DFT results

Within r2SCAN, Ti$_6$Sn$_2$O in I4/mmm is found to have an enthalpy of formation of -0.88 eV per atom.